DFT results

transition-state theory on optB88-vdW//r2SCAN+rVV10 run on amorphous Si3N4 with 4.3 NH2 and 4.3 NH per nm², reaction N-H* + Ru(EtCp)2 → N-Ru(EtCp)* + EtCpH (Ru(EtCp)2 = bis(ethylcyclopentadienyl)ruthenium) at a full inhibitor layer of butyltrihydroxysilane (bound by Si(nBu)(OH)3 + NH2* → SiC4H11O3* + NH3; 3.4 per nm²), 1.16 nm² cell, gas at 10 Pa (remark: not checked against measurements; from a constrained structure, not a true saddle; its edge-sharing tetrahedra may be unusually reactive; one patch of a glass that a learned potential made; the slab has a lower form; with estimated vibrations) finished: log10 of the rate constant of the reaction from the adsorbed state in s⁻¹ (250 °C) = -48.8
transition-state theory on optB88-vdW//r2SCAN+rVV10 run on bare tungsten(110), reaction [C5H7O2]* + Mo(NMe2)4 → NMe2* + [C5H7O2]Mo(NMe2)3* (Mo(NMe2)4 = tetrakis(dimethylamido)molybdenum) at a full inhibitor layer of acetylacetone (enol) (bound by Hacac → C5H7O2* + ½ H2; 2.7 per nm²), in-plane cell area 1.48 nm², pressure of the gas 10 Pa (remark: not checked against measurements; from a constrained structure, not a true saddle; with estimated vibrations) finished: log10 of the rate constant of the reaction from the adsorbed state in s⁻¹ (250 °C) = -34.2